Simulation summary

Formula & Case & Theory & Remark & Result \\
\hline
Al(CH$_{3}$)F$_{2}$ on the Al-terminated (10-11) surface of Ni$_{2}$Al$_{3}$ & - & RPBE//rev-vdW-DF2 & the same calculation in rev-vdW-DF2 missed its lab check on binding energies & ΔG of adsorption at 200 °C and a pressure of 10 Pa, harmonic adsorbate model -0.42 eV; ΔG of adsorption at 300 °C and a pressure of 10 Pa, harmonic adsorbate model -0.16 eV; ΔG of adsorption at 400 °C and a pressure of 10 Pa, harmonic adsorbate model 0.11 eV \\
pristine amorphous Al$_{2}$O$_{3}$ surface & recoil ejection of O from the surface, 1.11 nm² slab at 0 K, outermost O launched along the outward normal, 2 bonds to substrate Al & DFT-r2SCAN & not checked against measurements; a learned potential made the glass & unrelaxed binding energy of O (cost of removal as a neutral atom, all atoms fixed) 8.59 eV \\
t-Hf$_{0.5}$Zr$_{0.5}$O$_{2}$ (100) slab in vacuum (P42/nmc, 8 cation layers) & 1 O replaced (2 Cl for each) per 37 Å² surface cell per side, layer-by-layer Hf/Zr ordering, indices of the 3.6 × 3.6 × 5.2 Å bulk cell & r2SCAN+rVV10 & not checked against measurements & average bond distance of surface chlorine coordinated by 1 cation 2.36 Å; mean Bader charge on surface chlorine atoms coordinated to 1 cation -0.64 e; avg. bond length of surface Cl (CN = 2) 2.73 Å; average Bader charge of surface Cl_2c -0.70 e; avg. bond length of surface O (CN = 3) 2.08 Å; average Bader charge of surface O_3c -1.29 e \\
Rh(C2H4)2(acac) adsorbed on Rh(111) precovered with 1.3 acac per nm² & 1.57 nm² cell, acac: acetylacetonate & rev-vdW-DF2 & - & shortest bond from adsorbate Rh to surface Rh 3.02 Å; nearest surface Rh distance from adsorbate C 2.16 Å; nearest surface Rh distance from adsorbate O 2.10 Å; largest Rh-C bond length inside the adsorbate 2.13 Å; length of the longest C-C bond within the adsorbed species 1.51 Å; Rh-O bond length of the adsorbed species 2.09 Å \\
gaseous SiMe3(NEt2) & name: (diethylamino)trimethylsilane & G0W0@ωB97X-D3(BJ)//ωB97X-D3(BJ) & - & vertical ionization energy from occupied level 7 (counted from the HOMO, degenerate levels as one) 13.9 eV; vertical ionization energy from occupied level 8 (counted from the HOMO, degenerate levels as one) 14.3 eV; vertical ionization energy from occupied level 9 (counted from the HOMO, degenerate levels as one) 14.3 eV; vertical ionization energy from occupied level 10 (counted from the HOMO, degenerate levels as one) 14.8 eV; vertical ionization energy from occupied level 11 (counted from the HOMO, degenerate levels as one) 15.3 eV; vertical ionization energy from occupied level 12 (counted from the HOMO, degenerate levels as one) 15.9 eV \\
Al(CH$_{3}$)$_{2}$ adsorbate on the NiAl(110) slab with mixed Al–Ni termination and a pre-existing adlayer of 3.2 PF$_{3}$ units per nm² & 0.94 nm² surface supercell & rev-vdW-DF2 & this method missed its lab check on clean surfaces & formation energy with Al(s), CH$_{4}$(g) and H$_{2}$(g) as reference states 0.38 eV; weakening of adsorption relative to the clean surface (positive if weaker) 0.17 eV \\
N vacancy near the interface of pseudomorphic Al$_{0.5}$Ga$_{0.5}$N on GaN(0001) & 1.6 Å into the GaN from interface 1, the Ga face, (0001), of GaN against Al0.5Ga0.5N, total charge +2, reaction: H in the N vacancy → the vacancy + H on a nearby anion & r2SCAN + harmonic transition-state theory & one path at one site in one model; only H's modes are counted; no tunnelling; not checked against measurements & factor by which the forward reaction is faster with hydrogen than with deuterium at 125 °C 1.1; factor by which the forward reaction is faster with hydrogen than with deuterium at 400 °C 1.3; k$_{H}$/k$_{D}$ for the reverse reaction at 125 °C 4.0; k$_{H}$/k$_{D}$ for the reverse reaction at 400 °C 2.4 \\
indium gallium oxide (amorphous, 1 In per 1 Ga) & Ga atom (bonded to 5 O; 3.86 Å from the defect) at an O vacancy holding one H (charge +1; as H on metal; the missing O was bonded to 1 In and 2 Ga; nearest metals Ga at 1.9 Å, Ga at 1.9 Å, In at 2.4 Å, In at 3.4 Å and Ga at 3.5 Å) & LAK on r2SCAN geometries & such values missed their lab check; a learned potential made the glass & ⁷¹Ga QCC (C_Q) -11.0 MHz \\